We ran HSE06@PBE on orthorhombic SiSe2 (Ibam) (+0.5% biaxial strain in the (100) plane) and found that its calculated VBM–CBM gap is 2.61 eV. Experimentally, unstrained SiSe2 (phase not stated) has a band gap of 2.4 eV.
We ran rev-vdW-DF2 on SnGeSe2 (Pmc2_1, no. 26) and found that its lattice parameter a is 4.033 Å, its cell length b is 4.434 Å, its lattice constant c is 11.30 Å, its density is 5.742 g cm⁻³ and its average distance from each atom to its closest neighbor is 2.638 Å.
We ran DFT-PBEsol on Fe4ScY (F-43m, no. 216) and found that its net magnetic moment μ is 0.90 μ_B/atom.
We ran SCAN on Zr2PbBaO6 (Pmm2, no. 25) and found that its calculated VBM–CBM gap is 4.00 eV.